An O atom (bonded to 2 Ga and 2 Zn; 2.41 Å from the defect) at interstitial H (charge -1; as H on metal; nearest metals Ga at 1.6 Å, Zn at 2.0 Å, Zn at 2.4 Å, Ga at 3.1 Å and Zn at 3.1 Å) in amorphous InGaZnO4 (cooled at 3 K/ps) was studied in LAK on r2SCAN geometries (remark: such values missed their lab check; a learned potential made the glass; usually not the lowest form at this charge), where its quadrupole coupling C_Q of ¹⁷O equals 4.95 MHz.